{"compound": "CuBiSeO", "space_group": "P4/nmm, #129", "system": "Co_{Cu}, 1 in 8", "method": "PBEsol", "remark": "doubtful: the moment doesn't fit the electron count, so bands are partly filled on this k-mesh", "total spin moment ms of the cell [μB]": 2.196, "maximum local spin moment [μB]": 1.650}
{"compound": "AlInPAs(11-20) surface", "space_group": "R3m, #160", "system": "8.2 Å film", "method": "HSE06@PBE", "valence band maximum below the vacuum level [eV]": 5.66}
{"compound": "LaYTa2O8", "space_group": "C2", "method": "HSE06", "calculated largest spacing between adjacent energy levels near the Fermi level [eV]": 5.691, "calculated occupied-unoccupied gap [eV]": 5.691}
{"compound": "Janus SnSSe", "system": "2D form, 2 layers", "method": "r2SCAN+D3(BJ)", "mean NN distance [Å]": 2.627, "height difference Δz between the highest and lowest atoms [Å]": 9.139, "mean interlayer d-spacing [Å]": 6.099}
{"compound": "PtHfS2Se2(110) surface", "space_group": "Imm2, #44", "system": "10.6 Å film", "method": "RPBE", "E_vac − E_CBM [eV]": 5.31}
{"compound": "rhombohedral SbI3", "method": "PBE+D3(BJ)", "highest Γ-point phonon frequency of the simulation cell [cm⁻¹]": 165.0}
{"compound": "GeSi2N4(100) surface", "space_group": "P2_1/m, #11", "system": "13.5 Å film", "method": "LDA", "remark": "doubtful: it includes the strain energy of another functional's geometry", "surface energy σ [J/m2]": 2.34}
{"compound": "Ca2SbCl", "space_group": "P3m1", "system": "(11-20) surface, 4.6 Å film", "method": "HSE06@PBE", "E_vac − E_CBM [eV]": 2.46}
{"compound": "VZrHfTe6", "space_group": "Cm, #8", "method": "PBE+D3(BJ)", "average DOS within approximately ±0.2 eV of the Fermi level [states/eV per atom]": 0.585, "spin polarization ratio near the Fermi energy [%]": 56.91, "maximum local spin moment [μB]": 1.496}
{"compound": "Sn3SiGe2C2", "space_group": "Cmm2, #35", "method": "PET-OMat-S (machine-learned potential)", "remark": "doubtful: the cell and its end members may not have kept one structure", "Sn3SiGe4–Sn3SiC4 mixing energy (P-43m endmembers as reference) [meV/atom]": 223.0}
{"compound": "ZrTi3O8", "space_group": "I-42m", "method": "PBE", "direction-averaged hole mass mh (harmonic mean) [m_e]": 1.419}
{"compound": "WMo", "space_group": "Cmmm", "system": "(100) surface, 6.3 Å film", "method": "PBEsol", "surface energy σ [J/m2]": 3.95}
{"compound": "Ag", "system": "(0001) film, about 12 Å thick", "method": "PBEsol", "electron work function [eV]": 4.56}
{"compound": "SrCo2As2", "space_group": "I4/mmm", "system": "(101) surface, 7.4 Å film", "method": "r²SCAN", "remark": "doubtful: it includes the strain energy of another functional's geometry", "surface energy σ [J/m2]": 1.01}
{"compound": "GaIn3Li4Se8", "space_group": "R3m, #160", "method": "optB88-vdW", "remark": "doubtful: it includes the strain energy of another functional's geometry", "LiInSe2–LiGaSe2 mixing energy (R3m endmembers as reference) [meV/atom]": 0.881}
{"compound": "Mo2TeS3", "space_group": "Cm", "method": "LDA", "remark": "doubtful: it includes the strain energy of another functional's geometry", "ΔEf [eV/atom]": -0.86}
{"compound": "ZrBaO3", "space_group": "I4/mcm, #140", "method": "LDA", "electron effective mass [m_e]": 0.48}
{"compound": "C54-TiSi2", "system": "Sn_{Si}, under -3% of biaxial strain in the (010) plane, 4.17% Sn", "method": "PBE", "a-axis length [Å]": 4.663, "lattice parameter b [Å]": 8.302, "c lattice constant [Å]": 8.397, "average of the 10 shortest interatomic distances from the doping site [Å]": 2.716, "change in average atomic volume [%]": 0.990}
{"compound": "WGeSi(100) surface", "space_group": "C2/m, #12", "system": "8.3 Å film", "method": "PBE", "electron work function [eV]": 4.60}
{"compound": "AlInZnO4", "space_group": "R3m, #160", "system": "V_{Al}⁰, 49-atom cell", "method": "r²SCAN", "total spin moment ms of the cell [μB]": 3, "maximum local spin moment [μB]": 0.431}
{"compound": "SnZrO4(001) surface", "space_group": "I4_1/amd, #141", "system": "3.4 Å film", "method": "PBE", "surface energy σ [J/m2]": 1.23}
{"compound": "L12 Au3Ni(111) surface", "space_group": "Pm-3m, #221", "system": "4.6 Å film", "method": "PBE", "remark": "doubtful", "average DOS within approximately ±0.2 eV of the Fermi level [states/eV per atom]": 1.000}
{"compound": "2H-SiC(10-10) surface", "system": "16.1 Å film, hydrogen-capped", "method": "r²SCAN", "valence band maximum below the vacuum level [eV]": 5.11}
{"compound": "Hf2S3Se", "space_group": "P3m1", "system": "neutral S-on-Se antisite, 24-atom cell", "method": "r2SCAN+rVV10", "remark": "doubtful", "average DOS within approximately ±0.4 eV of the Fermi level [states/eV per atom]": 0.090}
{"compound": "NbTaAl2Pb4O12", "space_group": "I4/mmm, #139", "system": "Al_{i}⁰, 40-atom cell, from the pure elements", "method": "r²SCAN", "remark": "doubtful: it includes the strain energy of another functional's geometry", "E_f [eV]": 1.81}
{"compound": "IrTiSi2", "space_group": "P2_1/m, #11", "method": "LDA", "remark": "doubtful: it includes the strain energy of another functional's geometry", "ΔEf [eV/atom]": -0.67}
{"compound": "GaPO4(100) surface", "space_group": "I-4, #82", "system": "7.4 Å film", "method": "WC", "remark": "doubtful: it includes the strain energy of another functional's geometry", "surface energy σ [J/m2]": 0.90}
{"compound": "Ni2CoSi6(10-10) surface", "space_group": "P-3m1, #164", "system": "9.8 Å film", "method": "LDA", "electron work function [eV]": 4.94}
{"compound": "stannite CdCu2GeSe4", "system": "Cu_{Ge}⁰, 32-atom cell, from the pure elements", "method": "r²SCAN", "E_f [eV]": 1.03}
{"compound": "NiFe", "space_group": "R-3m", "system": "(11-20) surface, 6.2 Å film", "method": "PBEsol", "electron work function [eV]": 4.36}
{"compound": "orthorhombic CoTe2", "space_group": "Pnnm, #58", "method": "PBEsol", "magnetic moment per atom [Bohr magnetons per atom]": 0.08}
{"compound": "LaNO4(110) surface", "space_group": "I4_1/amd, #141", "system": "5.0 Å film", "method": "PBE", "calculated direct band gap [eV]": 2.866}